DFT results

compound & space group & system & functional & remark & result \\
\hline
SiO$_{2}$/Si$_{0.75}$Ge$_{0.25}$(001) stack with the Si$_{0.75}$Ge$_{0.25}$ coherently strained to silicon & - & Si atom (bonded to 1 H at 1.55 Å, 1 O at 1.68 Å and 3 Si at 2.36 to 2.58 Å; bonded to the added H; 0.6 Å into the Si0.75Ge0.25 from the interface) at interstitial H (charge -1; 0.2 Å into the amorphous SiO2 from the interface) in a stack & PBEsol ΔSCF on HSE06 geometries & atoms' shifts narrowly missed their lab check; one small model of the interface; the alloy is an ordered stand-in; the frozen core made Si's shifts 12% too large in test molecules & Si 2p core-level shift (CLS) referenced to the same atom in the defect-free cell -0.67 eV; contribution of initial-state effects to the silicon 2p XPS shift compared with the same atom without the defect -0.72 eV; final-state component of the Si 2p CLS vs. the same atom in the defect-free cell 0.05 eV \\
near-interface Si dangling bond with three C back-bonds at SiO$_{2}$/4H-SiC(11-20) & - & 0.8 Å into the 4H-SiC from interface 2, total charge 0, reaction: Si• + H2 → Si-H + H & DFT-r2SCAN & one path at one site in one model; the H2 is bound to the site; the same calculation in HSE06 missed its lab check & E$_{IS}$ relative to neutral DB + H$_{2}$(g) 1.12 eV; apparent reaction barrier measured from the isolated neutral dangling bond and gaseous H$_{2}$ 1.22 eV; final-state energy on the reaction path, measured from the unreacted neutral dangling bond and isolated H$_{2}$ 1.17 eV; reaction energy referenced to isolated reactants, with the products fully separated 0.98 eV \\
dissociative attachment process e + TiOF → O + TiF⁻ in the gas phase & - & - & r2SCAN-D4//ωB97X-D3(BJ) & not checked against measurements; an electronic state is unsure & 0 K thermochemical limit for the reaction 6.20 eV \\
atomic F adsorbed on hydroxylated wurtzite ZnO(10-10), with 3.0 terminal OH, 3.0 bridging OH and 3.0 H2O per nm² & - & adsorbate loading of 0.75 per nm² & r2SCAN+rVV10 & not checked against measurements; a self-trapped state could be lower; the gap nearly closes, so it's sensitive to the cell and method & adsorbate binding energy E$_{b}$ (more negative = stronger binding) -2.02 eV; adsorption energy with respect to 1/2 F$_{2}$(g) -1.16 eV \\
clean Co(0001) & - & reaction AlMe2(OiPr) → AlCH3* + CH3* + C3H7O* (in which further bonds part too; AlMe2(OiPr) = isopropoxodimethylaluminium), surface cell area 0.84 nm² & RPBE//r2SCAN+rVV10 & not checked against measurements; other bonds change too & ΔE, separated reactants → adsorbed products 0.12 eV \\
a-InGaZnO$_{4}$ at a low density of 5.24 g/cm³ & - & Zn atom (bonded to 3 O; 3.12 Å from the defect) at an O vacancy (charge +2; the missing O was bonded to 1 In, 1 Ga and 1 Zn; nearest metals In at 1.8 Å, Zn at 2.1 Å, Ga at 2.5 Å, Zn at 2.8 Å and Zn at 3.1 Å) & DFT-r2SCAN & not checked against measurements; a learned potential made the glass; includes a lasting rearrangement of the glass; without the cell's charged background, about 0.2 eV higher per unit of positive charge; with the core hole its sign may differ & Zn 1s BE shift (initial state only) vs. mean Zn BE of the defect-free film 0.38 eV; initial-state Zn 1s core-level binding energy shift relative to the same atom in the defect-free structure 0.18 eV \\
2H-MoS$_{2}$ & P6$_{3}$/mmc, #194 & F at an interstitial site & r2SCAN+rVV10 with HSE06 band edges & a lower state may be missing & transition level ε(+/-) measured from the VBM 0.18 eV; transition level ε(+/-) measured down from the CBM 1.30 eV \\
OH-terminated α-quartz SiO$_{2}$(0001) (9.7 geminal silanols/nm²) & - & etch step (*O)2Si(OH)2 + HF(g) → (*O)SiF(OH)2 + *OH (HF breaking the Si-O back bond, with a neighbouring group of the surface as the proton's relay), 1.44 nm² supercell & r2SCAN+rVV10 & not checked against measurements & E$_{ads}$ before reaction (negative = bound) -0.58 eV; energy of the product relative to the separated reactants 0.43 eV; E$_{rxn}$ at the lowest-energy site found, separated reactants → product -0.29 eV \\
amorphous 5:1:3 indium-gallium-zinc oxide & - & O atom (of those within 4 Å) whose 1s level changes most at an O vacancy (charge 0) & LAK with a full core hole on r2SCAN geometries & such values missed their lab check; a learned potential made the glass; some sites may ionize in a larger cell; some sites aren't minima in HSE06 & site-averaged oxygen K-edge X-ray absorption centroid shift (15 sites, each referenced to the same atom without the defect) -0.07 eV; O K-edge XANES centroid shift vs. the same atom without the defect (min of 15 sites) -0.39 eV; shift of the intensity-weighted mean energy of the oxygen K-edge absorption from the same atom's defect-free value, maximum over 15 sites 0.21 eV; SD (1σ) of the shift in O K-edge XANES centroid energy over 15 sites 0.19 eV \\
TiAl$_{3}$ & I4/mmm, #139 & F at an interstitial site, most stable position, F coordination: 2 Al + 1 Ti, F source: F$_{2}$(g) & RPBE on rescaled r2SCAN geometries & not checked against measurements & solution energy E$_{sol}$ excluding zero-point energy -0.98 eV; heat of solution with the ZPE correction calculated in r2SCAN -0.95 eV \\
amorphous In-Zn oxide (In:Zn = 1:1) & - & H atom (neighbours In at 1.84 Å (which has 4 O), In at 2.16 Å (4 O), In at 2.35 Å (5 O), In at 2.41 Å (5 O); nearest O at 2.50 and 2.56 Å) at an O vacancy holding two H (charge +2; as one H on metal and a hydroxyl; the missing O was bonded to 4 In; nearest metals In at 1.9 Å, In at 2.2 Å, In at 2.3 Å, In at 2.3 Å and Zn at 3.5 Å) & DFT-r2SCAN & such values missed their lab check, which had only other elements; a learned potential made the glass & C_Q(²H) 0.037 MHz; electric-field-gradient (EFG) asymmetry η 0.10 \\
scission of surface-bound AlH$_{2}$(CH$_{3}$) into surface-bound AlH$_{2}$ and CH$_{3}$ on the Al/Sc termination of Al$_{3}$Sc(111) & - & - & rev-vdW-DF2 & this method missed its lab check & reaction barrier measured from the adsorbed reactant 0.83 eV; apparent activation energy relative to the gas-phase reactant -1.14 eV \\
amorphous 4:2:3 indium-gallium-zinc oxide & - & O atom (bonded to 2 In and 1 Ga; to 3 In and 1 Ga without the defect; 3.26 Å from the defect) at interstitial H (charge -1; as a hydroxyl; nearest metals In at 2.6 Å, In at 2.7 Å, In at 3.0 Å, Zn at 3.0 Å and In at 3.2 Å) & HSE06 on r2SCAN geometries & such values missed their lab check; a learned potential made the glass; metals trap two of the electrons, and in HSE06 such forms are almost never as stable as charge +1 & NQCC C_Q for ¹⁷O 5.23 MHz \\
aqueous cleavage of the Hf-O bond of Hf(OH)3-OAl(OH)2(H2O) (a cluster model of doped or mixed HfO2) by H2O2 (keeping its O-O bond) & - & explicit solvation by 3 further H2O, 1 mol dm⁻³ etchant, mechanism in which the metal first coordinates the new ligand & r2SCAN-D4/SMD//B3LYP-D4 & this method missed its lab check; the metal has fewer neighbors than in many solids, so may react far more easily than its film; the metal may hold too few waters; ωB97M-V's barriers on metals are below measured ones; forms with a further bridge, which can be much lower, were left out & Gibbs free energy barrier at 25 °C (largest rise from the reactants or any preceding minimum) 45.6 kJ mol⁻¹; per-bond log10 TST rate (rate in s⁻¹) for 1 M etchant at T = 25 °C 4.8 \\
Mo((CH3)3CNH)N adsorbed on Mo/N-terminated β-Mo2N(001) & - & - & rev-vdW-DF2 & - & shortest Mo-Mo bond length at the adsorbate/surface interface 2.64 Å; d$_{min}$(N–Mo), adsorbate N to surface Mo 1.97 Å; d$_{max}$(C-C) within the adsorbate 1.54 Å; longest molybdenum-nitrogen bond length in the adsorbate 2.16 Å; d_C–N of the adsorbed species 1.50 Å \\
TiSi & Pnma, #62 & chemical (antisite) disorder, LRO parameter 0.75, ordered = 1, random = 0 & LDA on PBEsol geometries & run without spin, though such a defect may be magnetic; the lattice partly rebuilt itself on relaxing; a cell changed shape, which a film might not allow & g(E$_{F}$), electronic density of states per atom at the Fermi level 0.63 states/(eV atom); excess energy per atom over the defect-free crystal 0.289 eV/atom \\